1. SrTeO4 (Pbcn), (001) surface, 7.6 Å film: PBEsol surface energy 0.86 J/m2
2. Ti8Ir2Ga (C2/m), (110) surface, 12.3 Å film: LDA (remark: doubtful: it includes the strain energy of another functional's geometry) surface energy 2.48 J/m2
3. Al5Co4Ru(1 0 1) slab (P4/mmm, no. 123), 11.2 Å film: r²SCAN (remark: doubtful) surface energy 2.63 J/m2
4. AgScSe2(0 1 0) slab (P212121, no. 19), 9.8 Å film: r2SCAN+SOC surface energy 0.53 J/m2